Computed values

OH-terminated α-cristobalite SiO2(101), 4.9 single SiOH/nm², reaction O-Hf(OMe)3* + H2S → O-Hf(OMe)2(SH)* + MeOH (co-reactant's ligand exchange; following O-H* + Hf(OMe)4 → O-Hf(OMe)3* + MeOH; the grafted Hf is bonded to one O and one OH of the surface), 1.63 nm² slab cell / transition-state theory on HSE06-D3(BJ)//r2SCAN+rVV10 (remark: r2SCAN+rVV10 missed its lab check on barriers; the products lie above the transition state) / log10 of the rate constant of crossing the barrier in s⁻¹ (from the adsorbed state, 300 °C) 10.1 / log10 of the rate constant of crossing the barrier in s⁻¹ (from the adsorbed state, 400 °C) 10.3
otherwise clean Si(001)-2×1, reaction GeH2* → Ge* + H2(g) (elimination from an adsorbed fragment; the group's H leaves with one of its own H atoms) bridging neighbouring atoms of two dimers in one row (Si and Si), 2.36 nm² cell / transition-state theory on r2SCAN+rVV10 (remark: not checked against measurements; a state with two lone dangling bonds may have a lower, spin-polarized form) / log10 of the rate constant of crossing the barrier in s⁻¹ (400 °C) 1.1 / log10 of the rate constant of crossing the barrier in s⁻¹ (600 °C) 4.0 / log10 of the rate constant of crossing the barrier in s⁻¹ (800 °C) 5.8 / log10 of the rate constant of crossing the barrier in s⁻¹ (1000 °C) 7.0